{"compound": "hydroxylated monoclinic HfO2(-111) with terminal and bridging OH densities of 2.3 and 2.3 nm⁻² respectively", "system": "band of the Mo-O stretch of O bonded to Mo (the lower in wavenumber of 2 such; one mode per cell) at the reacting site after the step O-H* + MoOCl4 → O-MoOCl3* + HCl, cell area 1.3 nm²", "method": "PBEsol", "remark": "not checked against measurements; other bonds also changed, which the equation doesn't show; the product may have lower forms", "absolute IR intensity A per cell (E-field perpendicular to the surface) [km/mol]": 25}
{"compound": "Ir(111), with a quarter layer of O in fcc hollows (2×2)", "system": "band of the C-C stretch of CH bonded to two C and Pt (mixed with the bend of CH bonded to two C and Pt; the higher in wavenumber of 2 such; one mode per cell) at the reacting site after the step Pt(MeCp)Me3 → C9H15Pt* + H* (Pt(MeCp)Me3 dissociates at a C-H bond of the ring's methyl), cell area 1.0 nm²", "method": "r2SCAN+rVV10", "remark": "not checked against measurements; the product may have lower forms", "absolute IR intensity A per cell (E-field perpendicular to the surface) [km/mol]": 2.5}
{"compound": "Si(001)-(2×1) surface terminated with hydrogen except at the reaction site", "system": "band of the antisymmetric deformation of SiH3 bonded to Ge (mixed with the antisymmetric deformation of SiH3 bonded to Si; 2 modes per cell) at the reacting site after the step Si2H6(g) → SiH3* + SiH3* (at the two atoms of one dimer (bare Si and bare Ge)), cell area 2.4 nm²", "method": "r2SCAN+rVV10", "remark": "not checked against measurements; the product may have lower forms", "absolute IR intensity A per cell (E-field perpendicular to the surface) [km/mol]": 4.5}
{"compound": "OH-terminated α-cristobalite SiO2(101) with 4.9 single Si-OH groups per nm²", "system": "band of the Si-O stretch of OH bonded to Si (mixed with the bend of OH bonded to Si; motion of the slab's own bonds; 2 modes per cell) at the reacting site after the step O-Mo(NMe2)3* → O-MoH(NMe2)2* + MeN=CH2 (earlier: Mo(NMe2)4 binds at O-H and loses NMe2 as HNMe2), cell area 1.6 nm²", "method": "PBEsol", "remark": "not checked against measurements; the product may have lower forms", "absolute IR intensity A per cell (E-field perpendicular to the surface) [km/mol]": 76}
{"compound": "OH-functionalized 4H-SiC(0001) with one group per top-layer Si atom", "system": "band of the bend of OH bonded to Si (mixed with the Si-O stretch of OH bonded to Si; the lower in wavenumber of 2 such; one mode per cell) at the reacting site after the step O-H* + SiMe3(NMe2) → O-SiMe3* + HNMe2, cell area 1.0 nm²", "method": "rev-vdW-DF2", "remark": "not checked against measurements; an idealized termination; the product may have lower forms", "absolute IR intensity A per cell (E-field perpendicular to the surface) [km/mol]": 16}
{"compound": "amorphous InGaZnO4 with a surface OH density of 6.9 nm⁻²", "system": "band of the O-H stretch of OH bonded to Ga and In (one mode per cell) at the reacting site after the step O-H* + AlMe3 → O-AlMe2* + CH4, cell area 1.2 nm²", "method": "rev-vdW-DF2", "remark": "not checked against measurements; one small patch, and a learned potential made the glass; the product may have lower forms", "absolute IR intensity A per cell (E-field perpendicular to the surface) [km/mol]": 22}
{"compound": "(0001) face of beta-Si3N4 carrying 6.0 NH2 sites and 6.0 NH sites per nm²", "system": "band of the torsion of CH3 bonded to N (mixed with the rock of CH3 bonded to N; the higher in wavenumber of 2 such; 2 modes per cell) at the reacting site after the step N-H* + HfCp(NMe2)3 → N-Hf(C5H5)(NMe2)2* + HNMe2, cell area 1.5 nm²", "method": "rev-vdW-DF2", "remark": "not checked against measurements; the product may have lower forms; less sure, as it couples to atoms that were held", "absolute IR intensity A per cell (E-field perpendicular to the surface) [km/mol]": 10}
{"compound": "hydroxylated α-Al2O3(0001) slab bearing 15.3 bridging OH per square nanometer of surface", "system": "band of the O-H stretch of weakly hydrogen-bonded OH bonded to two Al (the lower in wavenumber of 2 such; one mode per cell) at the reacting site before the step O-SiMe3* + TiCl4 → O-TiCl3* + SiMe3Cl (earlier: SiMe3(NMe2) binds at O-H and loses NMe2 as HNMe2), cell area 1.4 nm²", "method": "r2SCAN+rVV10", "remark": "not checked against measurements", "absolute IR intensity A per cell (E-field perpendicular to the surface) [km/mol]": 14}
{"compound": "hydrogen-terminated Si0.5Ge0.5(100) (2×1 reconstruction, one hydrogen atom at each end of every dimer)", "system": "band of the twist of CH2 bonded to C and N (3 modes per cell) at the reacting site after the step Si-H* + Hf(NEtMe)4 → Si-Hf(NEtMe)3* + HNEtMe, cell area 1.2 nm²", "method": "PBEsol", "remark": "not checked against measurements; one random arrangement of the alloy; the product may have lower forms", "absolute IR intensity A per cell (E-field perpendicular to the surface) [km/mol]": 3.0}
{"compound": "bare Ru(0001)", "system": "band of the antisymmetric stretch of H bonded to B and Ru (the higher in wavenumber of 2 such; one mode per cell) at the reacting site after the step BH3 → BH2* + H*, 1.0 nm² cell", "method": "PBEsol", "remark": "not checked against measurements; the product may have lower forms", "absolute IR intensity A per cell (E-field perpendicular to the surface) [km/mol]": 0.8}
{"compound": "dimerized Ge(100)-(2×1) slab with one Ge–OH and one Ge–H bond per dimer (all Ge–OH on the same side of the row)", "system": "band of the rock of CH3 bonded to N (the 2nd highest in wavenumber of 3 such; 3 modes per cell) at the reacting site after the step O-H* + Hf(NMe2)4 → O-Hf(NMe2)3* + HNMe2, cell area 1.3 nm²", "method": "rev-vdW-DF2", "remark": "not checked against measurements; the product may have lower forms", "absolute IR intensity A per cell (E-field perpendicular to the surface) [km/mol]": 2.6}
{"compound": "bare platinum (111) substrate", "system": "band of the antisymmetric Ru-O stretch of O bonded to Pt and Ru (one mode per cell) at the reacting site after the step RuO4 → RuO3* + O*, cell area 1.1 nm²", "method": "r2SCAN+rVV10", "remark": "not checked against measurements; the product may have lower forms", "absolute IR intensity A per cell (E-field perpendicular to the surface) [km/mol]": 0.0}
{"compound": "bare tungsten (110) substrate", "system": "band of the antisymmetric Mo-F stretch of F bonded to Mo and W (mixed with the W-F stretch of F bonded to Mo and W; 2 modes per cell) at the reacting site after the step MoF6 → MoF5* + F*, cell area 1.1 nm²", "method": "r2SCAN+rVV10", "remark": "not checked against measurements; the product may have lower forms", "absolute IR intensity A per cell (E-field perpendicular to the surface) [km/mol]": 0.4}
{"compound": "bare Mo(110)", "system": "band of the symmetric Mo-O stretch of OH bonded to three Mo (one mode per cell) at the reacting site after the step H2O → OH* + H* (H2O dissociates at a bond to H), 1.1 nm² cell", "method": "PBEsol", "remark": "not checked against measurements; the product may have lower forms", "absolute IR intensity A per cell (E-field perpendicular to the surface) [km/mol]": 0.4}
{"compound": "AlN(10-10) with all Al on-top sites singly occupied by NH2 and all N on-top sites by H", "system": "band of the antisymmetric N-C stretch of CH3 bonded to N (mixed with the rock of CH3 bonded to N; the lower in wavenumber of 2 such; one mode per cell) at the reacting site after the step N-H* + Hf(NMe2)4 → N-Hf(NMe2)3* + HNMe2, cell area 0.9 nm²", "method": "rev-vdW-DF2", "remark": "not checked against measurements; the product may have lower forms", "absolute IR intensity A per cell (E-field perpendicular to the surface) [km/mol]": 0.8}
{"compound": "(-111) facet of monoclinic ZrO2 hydroxylated to 4.5 bridging OH sites per nm²", "system": "band of the O-H stretch of hydrogen-bonded OH bonded to two Zr (one mode per cell) at the reacting site before the step O-HfCl3* + H2O → O-HfCl2(OH)* + HCl (earlier: HfCl4 binds at O-H and loses Cl as HCl), cell area 1.3 nm²", "method": "PBEsol", "remark": "not checked against measurements", "absolute IR intensity A per cell (E-field perpendicular to the surface) [km/mol]": 59}
{"compound": "zinc-blende ZnS(110), with one H2S for each top Zn, a third of them split into SH and H", "system": "band of the torsion of SH bonded to Zn (mixed with the torsion of SH2 bonded to Zn; one mode per cell) at the reacting site before the step S-H* + HfCl4 → S-HfCl3* + HCl, 1.2 nm² cell", "method": "r2SCAN+rVV10", "remark": "not checked against measurements; less sure, as it couples to atoms that were held", "absolute IR intensity A per cell (E-field perpendicular to the surface) [km/mol]": 0.1}
{"compound": "bare rhodium (111) substrate", "system": "band of the symmetric C-H stretch of CH3 bonded to Al (one mode per cell) at the reacting site after the step AlMe3 → AlMe2* + Me*, cell area 1.0 nm²", "method": "r2SCAN+rVV10", "remark": "not checked against measurements; the product may have lower forms", "absolute IR intensity A per cell (E-field perpendicular to the surface) [km/mol]": 5.7}